We ran HSE06 hybrid DFT on RbKSeS (P3m1, #156) and found that its calculated smallest direct gap is 2.433 eV. We ran SevenNet-l3i5 (machine-learned potential) on KInP2S6 (Imm2, #44) and found that its volume is 28.5 Å³/atom. We ran r²SCAN-L on ordered Si0.5Ge0.25Sn0.25 (R3m, #160) (+2.4% (0001) biaxial strain) and found that its volume is 25.1 Å³/atom. We ran DFT-LDA on Tl7InS4 (P3m1) (remark: doubtful: the gap is so narrow that the bands may be inverted) and found that its mean electron effective mass is 0.23 m_e. When LiTlS (P3m1) (+1.12% shear strain between [0001] and [1-100]) is calculated with r²SCAN+D4, the static dielectric constant is 13.6. When Na2In2OSe3 (C2, #5) (in the unit cell of Na2Ga2OSe3) is calculated with BLYP, the calculated smallest direct gap is 1.386 eV. When TiTaWPt (F-43m, #216) is calculated with r2SCAN meta-GGA, the density of states within about 0.2 eV of the Fermi level is 0.882 states/eV per atom, the mean Fermi velocity is 3.457 10⁵ m/s, the Drude plasma energy (mean over directions) is 4.802 eV and the resistivity times mean free path, ρλ (mean over directions) is 8.906 10⁻¹⁶ Ω m². We ran r²SCAN+D3(BJ) on TiRh4Zn2Mg (P4/mmm, #123) (in the unit cell of TiRh4Zn2Al) and found that its density of states within about 0.2 eV of the Fermi level is 0.338 states/eV per atom. When CuAu-I ordered InGaAs2 (P-4m2) is calculated with r2SCAN meta-GGA, the energy relative to the P3m1 structure is -20.08 meV/atom. We ran DFT (PBEsol) on half-Heusler TaPtGa and found that its bulk modulus is 194 GPa. When AlZr4InC2 (P-6m2, #187) is calculated with OFR2, the formation energy is -0.80 eV/atom. When Ca2Os2Ge2C (C2/m, #12) is calculated with vdW-DF3-opt2, the volume is 18.0 Å³/atom. We ran r2SCAN meta-GGA on Hf2VN3 (Immm, #71) (remark: doubtful: two programs disagree under PBEsol) and found that its density is 11.28 g/cm³. We ran DFT (PBEsol) on Pb3Sn2S4Se (R3m) (+0.8% biaxial strain in the (0001) plane) and found that its volume is 25.5 Å³/atom. When TiAgAl2 (P4mm) is calculated with r2SCAN meta-GGA, the calculated band gap is 0.00 eV. When Ru3Co2Al5 (P4/mmm, #123) is calculated with r2SCAN meta-GGA, the volume is 12.5 Å³/atom. We ran mBEEF on PbSbNO2 (Ima2, #46) (remark: doubtful: the gap is so narrow that the bands may be inverted) and found that its hole mass (harmonic mean over directions) is 0.612 m_e. As measured, BeO (bromellite, P63mc) has a highest zone-centre phonon of 1097 cm⁻¹ (Raman). We ran r2SCAN meta-GGA on BeO (F-43m) (remark: without LO-TO splitting) and found that its highest zone-center phonon frequency is 701 cm-1. We ran WC on Cd2Hg2SeTe3 (P3m1, #156) (remark: doubtful: it includes the strain energy of another functional's geometry) and found that its formation energy is -0.26 eV/atom. When Sc2IrCu (Fm-3m, #225) (+2.4% (110) biaxial strain) is calculated with r2SCAN meta-GGA (remark: without LO-TO splitting), the highest zone-center phonon frequency is 270 cm-1. We ran DFT (PBEsol) on SrNiSi2 (R-3m, #166) and found that its elastic Debye temperature is 422.5 K. We ran PET-OMat-S (machine-learned potential) on TaW3Rh2 (Cmmm, #65) (remark: without LO-TO splitting) and found that its highest zone-center phonon frequency is 210 cm-1. We ran BEEF-vdW on YAuSi (P63mc, #186) and found that its lowest optical phonon at the zone centre (negative if imaginary) is 62.81 cm⁻¹. We ran LAK on Cd2ZnSeTe2 (I-4m2, #119) and found that its volume is 32.6 Å³/atom.